{"formula": "Ge-Si bond oxidation in an aqueous medium with HO2⁻ as the oxidant (SiGe represented by a Ge(OH)2F-SiH3 cluster)", "case": "3 further explicit waters, etchant at 1 mol/L, multistep oxidation", "xc": "B3LYP-D4/C-PCM", "remark": "this method missed its lab check; another path, with a much lower barrier, may be taken instead; ωB97M-V's barriers for Ge and SiGe are far above those from measured etch rates", "rise in G at 25 °C evaluated between the same two points as the ωB97M-V barrier [kJ/mol]": 33.6}
{"formula": "free-standing (110) slab of tetragonal (P42/nmc) ZrO2 with 6 cation layers", "case": "indexed on a 3.6 × 3.6 × 5.2 Å cell, with 1 × (O replaced by NH) on each face per 26 Å² cell", "xc": "one-shot HSE06 on r2SCAN+rVV10 orbitals and geometries", "remark": "not checked against measurements; the bare film is only metastable; it may have no barrier to the lower form; only metastable", "E(products) − E(reactants) per O replaced by NH when the bare slab reacts with NH3 and liberates H2O [eV]": 0.923}
{"formula": "Al(C2H5)3 on Al-terminated Al3Ta(110) with a preadsorbed CH3O density of 8.6 × 10¹⁴ cm⁻²", "case": "1.4 nm² cell", "xc": "RPBE//rev-vdW-DF2", "remark": "the same calculation in rev-vdW-DF2 missed its lab check on clean surfaces; an adsorbed state may be short-lived; it may split as it lands; the layer has a lower arrangement that the search missed; it binds differently on the clean surface", "coverage-induced change in adsorption energy from the clean surface (positive if weaker) [eV]": 0.42}
{"formula": "hexagonal La2O3", "sg": "#164", "case": "(H_i + Si_La) complex, charge -2, C1 symmetry, local vibrational mode: the 2nd highest of 5", "xc": "DFT-r2SCAN", "remark": "the structure may be metastable in r2SCAN", "harmonic wavenumber [cm-1]": 925, "¹⁸O-labelled mode wavenumber in the harmonic approximation (label replacing one ¹⁶O at 1.71 Å from the Si of the defect) [cm-1]": 924}
{"formula": "amorphous SiO2 with 4.1×10¹⁴ F atoms/cm²", "case": "etch step (*O)2SiF2 + Cl(g) → (*O)SiClF2 + *O• (Cl• breaking the Si-O back bond, from the Si side; once the site has reacted with 1 HF), at a site where one Si atom starts bonded to F at 1.56, F at 1.57, O at 1.60, O at 1.60 Å, 1.45 nm² cell", "xc": "transition-state theory on ωB97M-V//r2SCAN+rVV10 with a CCSD(T) cluster correction", "remark": "this method missed its lab check on barriers; one patch of a glass that a learned potential made; one site of one small amorphous model; semilocal DFT tends to lower or remove radicals' barriers; the surface is metastable, as it has a lower form", "log10 of the surface reaction rate constant in s⁻¹ at 25 °C, from the adsorbed state": -18.5, "log10 of the surface reaction rate constant in s⁻¹ at 250 °C, from the adsorbed state": -5.5, "log10 of the surface reaction rate constant in s⁻¹ at 600 °C, from the adsorbed state": 1.4}
{"formula": "a-InGaZnO4 model prepared by cooling at 3 K/ps", "case": "Zn atom (with a share of the trapped electrons; neighbours O at 1.96, 2.07 and 2.16 Å; nearest metal Ga at 2.42 Å; 1.78 Å from the defect) at an O vacancy with one H 2.2 Å away (charge -1; as H on metal; the missing O was bonded to 1 In, 1 Ga and 2 Zn; the metals nearest to the vacant site are Ga at 1.7 Å, Zn at 1.8 Å, Zn at 2.3 Å, In at 2.4 Å and Zn at 2.9 Å)", "xc": "DFT-r2SCAN", "remark": "not checked against measurements; a learned potential made the glass; metals trap two of the electrons, and in HSE06 such forms are almost never as stable as charge +1; without the cell's charged background, about 0.2 eV higher per unit of positive charge; with the core hole its sign may differ", "Zn 1s XPS binding energy shift (initial-state approximation) referenced to the mean of all Zn sites in the defect-free film [eV]": 0.73, "initial-state chemical shift of the Zn 1s XPS binding energy from the same atom's defect-free value [eV]": 0.42}
{"formula": "Ia-3 phase of In2O3 in which cerium substitutes for 6.25% of the indium atoms (1.9×10²¹ dopants per cm³)", "case": "periodic array of neutral dopants, site beside 6 O, at the undoped r2SCAN lattice, site symmetry 2, no spin-orbit coupling", "xc": "HSE06 on r2SCAN geometries", "remark": "this method missed its lab check; another form is close in energy, and other methods may prefer it; dopant states pin the Fermi level, so the carrier count is an estimate", "calculated doping-induced change in the separation of the host-like conduction and valence band edges [eV]": 0.294}
{"formula": "InP", "sg": "F-43m", "case": "Si on P's site at the P core of the 30° Shockley partial, Burgers vector 1/6⟨112⟩, line along ⟨110⟩, glide plane (111), core structure: glide set, with its core atoms paired along the line, one defect per 16.7 Å of line", "xc": "DFT-r2SCAN", "nearest-neighbour distance of Si in the bulk, charge state -1 [Å]": 2.53, "Löwdin charge of Si in the bulk, charge state -1 [e]": -0.29}
{"formula": "the reaction Ti(N(CH3)2)3(Cp)* → Ti(cyclo[CCHCHCHCH])(N(CH3)2)3* + H* on Si-terminated C54-TiSi2(111) precovered with 3.3 N(CH3)2 per nm²", "case": "1.82 nm² cell", "xc": "r2SCAN+rVV10//rev-vdW-DF2", "remark": "the same calculation in rev-vdW-DF2 missed its lab check on clean surfaces' barriers; the barrier may be far too high, as the top wasn't joined to the reactant; no saddle, as the path falls straight to the products", "E_max(proposed path) − E(adsorbed reactant) [eV]": 2.08, "maximum energy along the proposed reaction path, relative to the gas-phase reactant [eV]": 1.32}
{"formula": "the reaction CH3CH(CH3)OH* → CH3CH(CH3)O* + H* on Ir(111) precovered with 2.9 CH2CHCH2 per nm²", "case": "1.03 nm² cell", "xc": "harmonic transition-state theory on rev-vdW-DF2", "remark": "this method missed its lab check on clean surfaces' barriers; the layer rearranges into a higher form than its reference, and a lower one may exist; may be too fast, as any rise to the separated fragments isn't counted", "log10 k_f(200 °C) in s⁻¹": 8.6, "log10 k_f(300 °C) in s⁻¹": 9.3, "log10 k_f(400 °C) in s⁻¹": 9.8}
{"formula": "gas-phase ligand exchange between SnH2(CH3)2 and SiH4 to form SnH3(CH3) and SiH3CH3", "xc": "transition-state theory with Eckart tunneling on ωB97M-V//ωB97X-D3(BJ)", "remark": "not checked against measurements", "log10 P_rxn (per collision, T = 100 °C, high-pressure limit)": -41.3, "log10 P_rxn (per collision, T = 200 °C, high-pressure limit)": -33.4, "log10 P_rxn (per collision, T = 300 °C, high-pressure limit)": -28.3, "log10 P_rxn (per collision, T = 400 °C, high-pressure limit)": -24.6}
{"formula": "CH2 on MeCp-covered Rh(111) (MeCp coverage 1.9 nm⁻²)", "case": "1.57 nm² cell", "xc": "optB88-vdW//rev-vdW-DF2", "remark": "the same calculation in rev-vdW-DF2 missed its lab check on clean surfaces", "E_f (vs. CH4(g), H2(g)) [eV]": 0.83}
{"formula": "In-Ga-Zn oxide (amorphous, 2:1:3 metal atomic ratio)", "case": "Zn atom (bonded to 4 O; 2.42 Å from the defect) at interstitial H (charge +1; as a hydroxyl; nearest metals Zn at 2.4 Å, Zn at 2.5 Å, Zn at 2.6 Å, Ga at 2.9 Å and Zn at 3.2 Å)", "xc": "DFT-r2SCAN", "remark": "such values missed their lab check; a learned potential made the glass; includes a lasting rearrangement of the glass", "⁶⁷Zn quadrupolar coupling constant C_Q [MHz]": -10.9, "η (EFG)": 0.81}
{"formula": "transition state for conversion of WClF5 and HCl into WCl2F4 and HF by homogeneous vapor-phase protonolysis", "case": "singlet path", "xc": "ωB97X-D3(BJ)", "d(W–F) of the breaking bond [Å]": 2.08, "bond order (Mayer) of the W–F bond undergoing cleavage": 0.57, "d(H–Cl) of the breaking bond [Å]": 1.46, "bond order (Mayer) of the H–Cl bond undergoing cleavage": 0.61, "r(W–Cl) for the bond being formed [Å]": 2.67, "Mayer bond order of the incipient W···Cl bond": 0.52}
{"formula": "hydroxyl-terminated α-Al2O3(0001) at a bridging OH coverage of 15.3 nm⁻²", "case": "C atom (bonded to 2 H, O and C; one of 4 alike) of intact adsorbed Hf(OEt)4, coverage 0.73 per nm²", "xc": "r2SCAN ΔSCF on r2SCAN+rVV10 geometries", "remark": "not checked against measurements", "initial-state part of the C 1s shift (relative to C bonded to 2 H, O and C in gaseous Hf(OEt)4) [eV]": -0.05}
{"formula": "β-Si3N4(0001) with 6.0 NH2 and 6.0 NH per nm²", "case": "reaction Al-N-H* + SiH2I2 → Al-N-SiH2I* + HI (next cycle's ligand exchange; following N-H* + AlMe3 → N-AlMe2* + CH4 and then N-AlMe2* + NH3 → N-AlMe(NH2)* + CH4 and then N-AlMe(NH2)* + NH3 → N-Al(NH2)2* + CH4; the grafted Al is bonded to one N and two NH2 of the surface), 1.50 nm² cell", "xc": "RPBE//r2SCAN+rVV10", "remark": "r2SCAN+rVV10 missed its lab check on barriers; a barrierless path may exist; a higher saddle may lie on the way; the saddle covers only a later part of the step", "transition-state energy above the adsorbed reactants [eV]": 0.79, "saddle-point energy relative to the reactant asymptote [eV]": 0.08, "overall barrier for reaction and desorption, taken as the largest uphill energy difference from any earlier to any later state [eV]": 0.89}